crystal, case, theory, result
"Gd,Sc-codoped t-Hf0.5Zr0.5O2 (P42/nmc) with 3.12% Gd and 3.12% Sc on the cation sublattice and 1.56% of O sites vacant for charge compensation", "stress-free, Hf15Zr15GdScO63 SQS supercell, one configuration", r²SCAN+rVV10, average Bader charge of Gd 2.22 e; average Bader charge of Hf 2.74 e; average Bader charge of Zr 2.70 e; average Bader charge of Sc 2.12 e; average Bader charge of O -1.36 e
"Gd-doped m-ZrO2 (P21/c), 6.25 cat% Gd, with 1.56% compensating O vacancies", "on a (111) polar-phase template at +1% epitaxial strain, in its own energetically favored orientation, one Zr30Gd2O63 quasirandom configuration", r²SCAN+rVV10, average Bader charge of Gd 2.19 e; average Bader charge of Zr 2.67 e; average Bader charge of O -1.34 e
"Hf0.5Zr0.5O2:Gd,Ge (P21/c monoclinic), Gd on 6.25% and Ge on 3.12% of cation sites, compensating vacancies on 1.56% of O sites", "stress-free, Zr15Hf14Gd2GeO63 SQS supercell, one configuration", r²SCAN+rVV10, average Bader charge of Gd 2.20 e; average Bader charge of Hf 2.72 e; average Bader charge of Zr 2.68 e; average Bader charge of Ge 2.46 e; average Bader charge of O -1.35 e
tetragonal P42/nmc Hf0.5Zr0.5O2 with Gd substituting 3.12% of the cation sites and F substituting 1.56% of the anion sites, "stress-free, Zr16Hf15GdO63F SQS supercell, one configuration", r²SCAN+rVV10, average Bader charge of Gd 2.23 e; average Bader charge of Hf 2.74 e; average Bader charge of Zr 2.70 e; average Bader charge of O -1.36 e; average Bader charge of F -0.82 e
"Gd-doped m-HfO2 (P21/c), 6.25 cat% Gd, with 1.56% compensating O vacancies", "on a (001) polar-phase template at +1% epitaxial strain, in its own energetically favored orientation, one Hf30Gd2O63 quasirandom configuration", r²SCAN+rVV10, average Bader charge of Gd 2.20 e; average Bader charge of Hf 2.72 e; average Bader charge of O -1.36 e
"HfO2:Gd,Ce (P21/c monoclinic), Gd on 12.5% and Ce on 6.25% of cation sites, compensating vacancies on 3.12% of O sites", "stress-free, Hf26Gd4Ce2O62 SQS supercell, one configuration", r²SCAN+rVV10, average Bader charge of Gd 2.20 e; average Bader charge of Hf 2.71 e; average Bader charge of Ce 2.40 e; average Bader charge of O -1.36 e
"HfO2:Gd,Ta (12.5 and 12.5 cat%, respectively) in the monoclinic P21/c phase", "stress-free, Hf24Gd4Ta4O64 SQS supercell, one configuration", r²SCAN+rVV10, average Bader charge of Gd 2.19 e; average Bader charge of Hf 2.72 e; average Bader charge of Ta 3.03 e; average Bader charge of O -1.35 e
"Gd,Ce-codoped t-ZrO2 (P42/nmc) with 12.5% Gd and 6.25% Ce on the cation sublattice and 3.12% of O sites vacant for charge compensation", "stress-free, Zr26Gd4Ce2O62 SQS supercell, one configuration", r²SCAN+rVV10, average Bader charge of Gd 2.22 e; average Bader charge of Zr 2.69 e; average Bader charge of Ce 2.41 e; average Bader charge of O -1.35 e